hcp Ni (P63/mmc), (10-11) surface, 3.7 Å film
functional: PBEsol
density of states within about 0.2 eV of the Fermi level: 2.067 states/eV per atom
spin polarisation near the Fermi level: -82.80 %
largest spin moment on one atom: 0.770 μB

Ba2ZnBi2 (C2/c), In_{Zn} center, 1 of 6 replaced
functional: r2SCAN
lattice constant a: 10.30 Å
lattice constant b: 14.50 Å
lattice constant c: 7.219 Å
mean distance from the doped site to its 4 nearest neighbours: 3.000 Å
change in volume per atom: 1.286 %

Be2Zn5Hg3Te10 (Pm)
functional: LC-ωPBE
remark: doubtful: it includes the strain energy of another functional's geometry
energy of mixing from BeZn4Te5 and BeHg4Te5 in the R3m structure: 2.157 meV/atom

Ba3LaFe2O9 (P-3m1), V_{Ba}^{0} center (12-fold site), 30-atom host supercell, chemical potentials taken from the elemental phases
functional: WC
remark: doubtful: it includes the strain energy of another functional's geometry
formation energy: 8.59 eV

AgZn4 (C2/m), (110) facet, 10.5 Å thin film
functional: HSEsol
calculated band gap: 0.00 eV

Sn6SiO8 (I-4m2), Ti_{Sn} center, 1 of 12 replaced
functional: SevenNet-l3i5+D3(BJ) (machine-learned potential)
substitution energy: -1.58 eV

U2BiN2 (I4/mmm), (101) facet, 3.7 Å thin film
functional: PET-OMat-S (machine-learned potential)
surface energy: 1.05 J/m2

Sr2Pd3AuGa4 (P-4m2), In_{Ga} center (site 1 of 3), 1 of 16 replaced
functional: HSE06
remark: doubtful: it includes the strain energy of another functional's geometry
substitution energy: 0.17 eV

Ir3Si (I4/mcm), (101) facet, 6.6 Å thin film
functional: r2SCAN
mean distance to the nearest neighbour: 2.413 Å
distance between the film's outermost nuclei: 4.627 Å
shortest distance between two atoms: 2.362 Å

Cr4Cu2CN (Pmm2)
functional: PBEsol
formation energy: -0.08 eV/atom

Ti3SiO8 (Immm)
functional: PBEsol
shear modulus (Hill average): 123.3 GPa
Young's modulus (Hill average): 315.7 GPa
Poisson's ratio (Hill average): 0.280
longitudinal speed of sound in a polycrystal: 9.722 km/s
transverse speed of sound in a polycrystal: 5.372 km/s
elastic Debye temperature: 835.4 K

YUO4 (I41/amd), W_{U} center, 1 of 4 replaced
functional: r2SCAN
remark: doubtful: it includes the strain energy of another functional's geometry
substitution energy: 7.04 eV

TiW3 (R-3m), (0001) facet, 4.6 Å thin film
functional: PBEsol
surface energy: 3.56 J/m2

TiCu2Al (Fm-3m), Li substituting for Al, 1 in 8
functional: HSEsol
density of states within about 0.4 eV of the Fermi level: 0.281 states/eV per atom

Fe4Pd5 (I4/mmm)
functional: r2SCAN
volume: 13.9 Å³/atom

Fe2NiB (Pnma), (100) surface, 7.9 Å film
functional: r2SCAN
net magnetic moment: 1.33 μB/atom

Pt4Ag (R-3m), (10-11) facet, 7.2 Å thin film
functional: PBEsol
surface energy: 2.01 J/m2

BaPtAl6 (P4/mmm), neutral Ba vacancy, 32-atom cell, from the pure elements
functional: MS1
remark: doubtful: it includes the strain energy of another functional's geometry
formation energy: 3.01 eV

CdO (P63/m), (10-10) surface, 12.3 Å film
functional: r2SCAN
electron affinity: 4.84 eV

Mg2IrAl3 (P63/mmc), Ir_{Al}^{0} center, 36-atom host supercell, chemical potentials taken from the elemental phases
functional: LAK
remark: doubtful: it includes the strain energy of another functional's geometry
formation energy: -1.01 eV

Ca2Cu3AlGe4 (P-4m2), Ga_{Ge} center (site 2 of 3), with 12.5% gallium
functional: r2SCAN
density of states within about 0.4 eV of the Fermi level: 0.254 states/eV per atom

CsRbLiCdF6 (F-43m)
functional: r2SCAN
density of states within about 0.4 eV of the Fermi level: 0.781 states/eV per atom

Mg2Au4AgAl (R-3m), (11-20) facet, 4.5 Å thin film
functional: r2SCAN
work function: 4.32 eV

LaFeAl4 (Pmma), Zn_{Al} center (next to 6 Al, 2 Fe and 4 La), 1 of 16 replaced
functional: r2SCAN
lattice constant a: 7.680 Å
lattice constant b: 4.056 Å
lattice constant c: 7.030 Å
mean distance from the doped site to its 12 nearest neighbours: 2.987 Å
change in volume per atom: -0.158 %

Sc2Zr2Ag (I4/mmm), (110) facet, 9.0 Å thin film
functional: LDA
density of states within about 0.2 eV of the Fermi level: 1.455 states/eV per atom

Sr3Ru4Sn4 (I-42m), neutral Sr interstitial, 33-atom cell, from the pure elements
functional: r2SCAN+SOC
remark: doubtful: it includes the strain energy of another functional's geometry
formation energy: 2.53 eV

CaCu2Al3 (P6/mmm)
functional: PBEsol+D3(BJ)
remark: doubtful
density of states within about 0.4 eV of the Fermi level: 0.307 states/eV per atom

RbAg3Te2 (C2/m), (110) surface, 4.3 Å film
functional: PET-OMat-S (machine-learned potential)
surface energy: 0.19 J/m2

RbCaBrI2 (P21/m)
functional: MACE-MPA-0 (machine-learned potential)
volume: 44.1 Å³/atom

KNa2Cu3P2 (R-3m), Pd_{Cu} center, 1 of 12 replaced
functional: LDA
remark: doubtful: it includes the strain energy of another functional's geometry
substitution energy: -0.16 eV

BaY3Ru, slab model of the (001) surface, ~13 Å thick, indexed on the ordered crystal's axes
functional: HSE06
density of states within about 0.2 eV of the Fermi level: 0.806 states/eV per atom

HfCoNiIn (F-43m)
functional: HSEsol
density of states within about 0.2 eV of the Fermi level: 0.121 states/eV per atom
spin polarisation near the Fermi level: 99.33 %
largest spin moment on one atom: 1.727 μB